DFT results

When the reaction C6H11* + H2O → C6H12O + H* at a full inhibitor layer of 3-hexyne (bound by hexyne + H* → C6H11*; 2.8 per nm²) on w-CoO(0001) with a bridging OH density of 5.7 × 10¹⁴ cm⁻² (Co native oxide model) (cell footprint 1.40 nm²) is calculated with optB88-vdW//r2SCAN+rVV10 (remark: r2SCAN+rVV10 missed its lab check on layers' densities and losses; this method nearly closes the oxide's gap), the reaction energy (from the separated reactants to the adsorbed products) is -0.15 eV, the reaction energy (from the separated reactants to the separated products) is 1.15 eV and the desorption energy of the gaseous product is 1.30 eV.
We ran r2SCAN+rVV10 on the reaction [C4H9S]* + SiH2I2 → I* + [C4H9S]SiH2I* at a full inhibitor layer of butanethiol (bound by BuSH → C4H9S* + ½ H2; 6.1 per nm²), less one molecule per cell, on bare W(110) surface (cell footprint 1.48 nm²) (remark: not checked against measurements; a product has no bond to the surface, and might desorb; other bonds change too; the reference layer relaxed to a lower form) and found that its reaction energy (from the separated reactants to the adsorbed products) is -2.88 eV and its reaction energy (from the separated reactants to the separated products) is 0.61 eV.
When the reaction O-H* + HfCp(NMe2)3 → O-Hf(NMe2)3* + CpH (HfCp(NMe2)3 = (cyclopentadienyl)tris(dimethylamido)hafnium) on m-HfO2(-111) with surface hydroxyls present as bridging OH (2.3 nm⁻²) and terminal OH (2.3 nm⁻²) (cell footprint 1.31 nm²) is calculated with optB88-vdW//r2SCAN+rVV10 (remark: not checked against measurements; the gaseous product is hardly bound there), the reaction energy (from the separated reactants to the adsorbed products) is -1.55 eV.
When the reaction Hf(NMe2)4 → C8H23HfN4* + H* (by C-H scission; Hf(NMe2)4 = tetrakis(dimethylamido)hafnium) at a full inhibitor layer of butanethiol (bound by BuSH → C4H9S* + H*; 3.6 per nm²), less one molecule per cell, on pristine Si–Co–Si trilayer-terminated CoSi2(111) (cell footprint 1.10 nm²) is calculated with rev-vdW-DF2//r2SCAN+rVV10 (remark: not checked against measurements; other bonds change too), the reaction energy (from the separated reactants to the adsorbed products) is -0.11 eV.
When the reaction [C2H5O]* + MoO2Cl2 → Cl* + [C2H5O]MoO2Cl at a full inhibitor layer of ethanol (bound by EtOH + OH* → C2H5O* + H2O; 3.4 per nm²), less one molecule per cell, on amorphous MoO3 with 4.1 × 10¹⁴ OH/cm² (model of Mo native oxide) (cell footprint 1.46 nm²) is calculated with ωB97M-V//r2SCAN+rVV10 (remark: not checked against measurements; one patch of a glass that a learned potential made), the reaction energy (from the separated reactants to the separated products) is 0.23 eV.
We ran optB88-vdW//r2SCAN+rVV10 on the reaction Ru(tmm)(CO)3 → Ru(tmm)(CO)2* + CO* (Ru(tmm)(CO)3 = tricarbonyl(trimethylenemethane)ruthenium) at a full inhibitor layer of phenylphosphonic acid (bound by PhPO3H2 → PC6H6O3* + ½ H2; 4.5 per nm²), less one molecule per cell, on clean TiN(100) (cell footprint 1.78 nm²) (remark: not checked against measurements) and found that its reaction energy (from the separated reactants to the adsorbed products) is -0.11 eV.
When the reaction Hf(NMe2)4 → C8H23HfN4* + H* (by C-H scission; Hf(NMe2)4 = tetrakis(dimethylamido)hafnium) at a full inhibitor layer of butylphosphonic acid (bound by BuPO3H2 → PC4H10O3* + ½ H2; 4.8 per nm²), less one molecule per cell, on bare Pt(111) (1.67 nm² cell) is calculated with r2SCAN+rVV10 (remark: not checked against measurements; other bonds change too; the reference layer relaxed to a lower form), the reaction energy (from the separated reactants to the adsorbed products) is -3.23 eV.
When the reaction Ru(C5H5)(CO)2* + H2 → RuH(C5H5)(CO)2* + H* (with that H on an atom that held the fragment) on β-Si3N4(0001) with 6.0 OH and 6.0 NH per nm², carrying the product of O-H* + RuCpEt(CO)2 → O-Ru(C5H5)(CO)2* + C2H6 (cell footprint 1.50 nm²) is calculated with ωB97M-V//r2SCAN+rVV10 (remark: not checked against measurements; a product has no bond to the surface, and might desorb; other bonds change too; the slab has a lower form), the reaction energy (from the separated reactants to the adsorbed products, with the surface annealed) is -0.87 eV.
We ran optB88-vdW//r2SCAN+rVV10 on the reaction MoO2Cl2 → MoO2Cl* + Cl* at a full inhibitor layer of (dimethylamino)trimethylsilane (bound by SiMe3(NMe2) → SiC5H14N* + ½ H2; 1.9 per nm²) on clean c-TaN(100), distorted (cell footprint 1.54 nm²) (remark: not checked against measurements; its electronic state is in doubt; the ideal slab's distortion is peculiar to this cell) and found that its reaction energy (from the separated reactants to the adsorbed products) is -5.54 eV.
We ran r2SCAN+rVV10 on the reaction O-[C3H9Si]* + AlH3(NMe3) → O-AlH2(NMe3)* + [C3H9Si]H (AlH3(NMe3) = trihydrido(trimethylamine)aluminium) at a full inhibitor layer of (dimethylamino)trimethylsilane (bound by SiMe3(NMe2) + H* → SiC3H9* + C2H7N; 0.7 per nm²) on methylated a-SiO2 (SiOCH model) with 2.8 Si-CH3 and 1.4 OH per nm² (cell footprint 1.45 nm²) (remark: not checked against measurements; one patch of a glass that a learned potential made; the slab may have a lower form) and found that its reaction energy (from the separated reactants to the adsorbed products) is -0.93 eV and its reaction energy (from the separated reactants to the separated products) is -0.65 eV.
We ran r2SCAN+rVV10 on the reaction Mo(CO)6 → Mo(CO)5* + CO* at a full inhibitor layer of 3-hexyne (bound by hexyne → C6H9* + ½ H2; 3.3 per nm²), less one molecule per cell, on bare Mo(110) surface (cell footprint 1.54 nm²) (remark: not checked against measurements; other bonds change too; the inhibitors move aside, over an unknown barrier) and found that its reaction energy (from the separated reactants to the adsorbed products) is -3.72 eV.
We ran optB88-vdW//r2SCAN+rVV10 on the reaction Ru(cymene)(chd·H)* + H2 → Ru(chd·H)(H2)* + cymene (with further changes of bonds) on Si(100)-(2×1), with one H on each dimer atom, carrying the product of Si-H* + Ru(cymene)(chd) → Si-Ru(cymene)(chd·H)* (1.18 nm² cell) (remark: not checked against measurements; other bonds change too; the precursor's own reaction is doubtful) and found that its reaction energy (from the separated reactants to the separated products) is 0.43 eV.
We ran rev-vdW-DF2//r2SCAN+rVV10 on the reaction HfCl4 → HfCl3* + Cl* at a full inhibitor layer of pinacolborane (bound by HBpin → BC6H12O2* + ½ H2; 2.7 per nm²), less one molecule per cell, on bare Cu(111) surface (cell footprint 1.48 nm²) (remark: not checked against measurements; the inhibitors move aside, over an unknown barrier) and found that its reaction energy (from the separated reactants to the adsorbed products) is -1.38 eV.
We ran ωB97M-V//r2SCAN+rVV10 on the reaction O-[C3H9Si]* + HfCl4 → O-HfCl3* + [C3H9Si]Cl at a full inhibitor layer of (dimethylamino)trimethylsilane (bound by SiMe3(NMe2) + H* → SiC3H9* + C2H7N; 3.3 per nm²) on OH/H-terminated Si0.5Ge0.5(100) (Si-OH and Ge-H on every dimer, alternating from side to side along the row) (cell footprint 1.22 nm²) (remark: not checked against measurements; one random arrangement of the alloy) and found that its reaction energy (from the separated reactants to the adsorbed products) is 1.56 eV and its reaction energy (from the separated reactants to the separated products) is 0.16 eV.
When the reaction Ge-H* + MoO2Cl2 → Ge-(MoO2Cl2·H)* on Ge(100)-(2×1) with H-Ge-Ge-H surface dimers (one H per dimer atom) (cell footprint 1.28 nm²) is calculated with r2SCAN+rVV10 (remark: not checked against measurements), the reaction energy (from the separated reactants to the adsorbed products) is -0.21 eV.
When the reaction Ru(EtCp)* + H2 → RuH* + EtCpH on amorphous Ta2O5 surface with an OH density of 4.7 nm⁻² and chemisorbed O-Ru(EtCp)* formed when Ru(EtCp)(dmpd) reacts at O-H* and releases Hdmpd (cell footprint 1.27 nm²) is calculated with HSE06-D3(BJ)//r2SCAN+rVV10 (remark: not checked against measurements; a structure isn't fully relaxed; one patch of a glass that a learned potential made; the precursor's own reaction is doubtful; the slab has a lower form), the reaction energy (from the separated reactants to the separated products) is 3.98 eV.